DFT results

| compound | symmetry | case | functional | remark | result |
|---|---|---|---|---|---|
| GaInO4Zn | P2/m, no. 10 | Zn_Ga, Ga and Zn ordered in rows, charge +1, spin 1, about Cs symmetry, nucleus: O with 1 Ga at 1.93 Å and 2 Zn at 2.05 to 2.08 Å, with the most spin, mean of 2 alike | HSE06 | - | p-projected spin magnetization within the atom's PAW sphere 0.611 electrons |
| polar orthorhombic (Pca21) HfO2 with Be on 3.12% of the cation sites and compensating vacancies on 1.56% of the O sites | - | (111) thin film under +2% epitaxial strain, equal biaxial, one Hf31BeO63 SQS supercell, single-domain, Cartesian 1 along the longest lattice vector of the polar cell, 3 along +P with fluorite as the zero of polarization | LDA | not checked against measurements | elastic modulus C11 335 GPa; elastic modulus C22 376 GPa; elastic modulus C33 370 GPa; elastic modulus C23 116 GPa; elastic modulus C13 99 GPa; elastic modulus C12 123 GPa |